Computed values

rhombohedral Ti2Ni2Zn3 [R-3m, #166], (0001) facet, 12.4 Å thick film by LDA → work function 4.6 eV
AlB2-type HfB2, (11-20) facet, 9.4 Å thick film by PBEsol → work function 4.4 eV; vs observed: HfB2 (P6/mmm): work function = 3.6 eV (298 K)
Mg2Zn2Al [P4/mbm], (100) surface, 9.9 Å film by r2SCAN → work function 3.6 eV
orthorhombic Sc2Zn [Pnma, #62], (100) facet, 12.3 Å thick film by r2SCAN-L → work function 2.9 eV
cubic NbMo [Pm-3m, #221], (110) facet, 6.8 Å thick film by r2SCAN → work function 4.6 eV
tetragonal Rh3Pt [P4/mmm, #123], (110) facet, 7.6 Å thick film by r2SCAN → work function 5.3 eV
tetragonal TiRh4Al5 [P4/mmm, #123], (110) facet, 6.3 Å thick film by r2SCAN+SOC → work function 4.6 eV
ZrTe, slab cut parallel to the (110) plane, ca. 10 Å thick, outermost tellurium exchanged for selenium by HISS → work function 3.6 eV
tetragonal Sc2NiAl4Ge2 [I4/mmm, #139], (001) facet, 9.3 Å thick film by PBEsol → work function 3.3 eV
rhombohedral Ru2Co2NiAl5 [R-3m, #166], (11-20) facet, 8.2 Å thick film by PBEsol → work function 4.9 eV
Ni5CuAl4 [P4/mmm], (110) surface, 8.1 Å film by LDA → work function 4.9 eV
YTaAl [P4/nmm], (100) surface, 4.1 Å film by optB86b-vdW → work function 3.6 eV
NiS2, (100) film, about 9 Å thick, with Se for the outermost S by SOGGA → work function 4.8 eV
orthorhombic TiRh [Cmcm, #63], (001) facet, 8.5 Å thick film by HSE06 → work function 4.5 eV
tetragonal ordered W0.5Mo0.5Si [P4mm, #99], (110) facet, 6.7 Å thick film by HSEsol → work function 4.6 eV
hexagonal Ag3CuIn3 [P63/mmc, #194], (0001) facet, 11.2 Å thick film by r2SCAN+D3(BJ)-ATM → work function 4.4 eV